DFT results

La6Si3Te14 (space group P3, No. 143) was studied in HSE06, where its theoretical bandgap energy equals 1.35 eV.
RbLi3BeO3 (space group Cmcm, No. 63) was studied in HSE06, where its theoretical bandgap energy equals 5.90 eV.
MgAlF5·2H2O (space group Imma, No. 74) was studied in GW (G₀W₀@r2SCAN), where its theoretical bandgap energy equals 11.18 eV.
Within HSE06, CsTlF3 (space group R-3, No. 148) is found to have a theoretical bandgap energy of 3.47 eV.
Within HSE06, TiSiO4 (space group F-43m, No. 216) is found to have a theoretical bandgap energy of 5.86 eV.
Within r2SCAN, Ta3Mn2SiC (space group Fd-3m, No. 227) is found to have a theoretical bandgap energy of 0.00 eV.
Within HSE06, MgH2 (space group Pn-3m, No. 224) is found to have a theoretical bandgap energy of 4.34 eV.
Within r2SCAN, Ca6MgPd2 (space group Immm) (no spin) is found to have a theoretical bandgap energy of 0.00 eV.